DFT results

crystal	case	theory	remark	result
H₂O on an otherwise clean Al(111) surface	associative (non-dissociative) adsorption at 0.91 nm⁻²	RPBE	-	d_min(O_ads-Al_surf) 2.26 Å
NiAl(110), Al/Ni-terminated: C₂H₄* → 2 CH₂*	-	optB88-vdW//rev-vdW-DF2	the same calculation in rev-vdW-DF2 missed its lab check	transition-state energy relative to the adsorbed reactant 1.33 eV; ETS relative to the gas-phase reactant 0.89 eV
zb-AlN:Ga with Ga on 16.7% of cation sites	fully relaxed Al₄₀Ga₈N₄₈ supercell, one special quasi-random structure	r²SCAN	-	unit-cell dimension a 4.391 Å
gas-phase dissociation MgCl(OiPr)⁻ → MgCl⁻ + OiPr	-	ωB97M-V//ωB97X-D3(BJ)	not checked against measurements	ΔE of dissociation at 0 K 3.12 eV
Si	defect pair of an interstitial C atom and a Sb substitutional, charge 0, Cs symmetry, atom: the defect's C, with 3 Si as neighbours	r²SCAN	-	largest eigenvalue of the on-site force-constant matrix (all other atoms held fixed) 37.9 eV/Å²; middle eigenvalue of the on-site force-constant matrix with all other atoms held fixed 26.8 eV/Å²; lowest eigenvalue of the single-atom Hessian (all other atoms frozen) 1.85 eV/Å²
appearance of O⁺ from gaseous FNO under electron impact (co-products: NF + 2 e⁻)	-	r2SCAN-D4//ωB97X-D3(BJ)	not checked against measurements	thermochemical threshold Eth(0 K) 19.43 eV
CH₃C(CH₂)NH₂* decomposition to CH₂C(CH₂)NH₂* + H* over Mo/N-terminated β-Mo₂N(001)	-	RPBE//rev-vdW-DF2	not checked against measurements; the program warned about an electronic state	reaction energy with each species adsorbed separately -0.18 eV
individual Re atom on free-standing graphene with a pore-6 defect (six atoms of one ring removed) and 6 O substitutionals on the rim sites	activated state for permeation through the membrane	r2SCAN+rVV10	the spin state depends on the k-mesh	Hirshfeld atomic spin moment, Re 4.99 μ_B; total spin moment of the cell 5.27 μ_B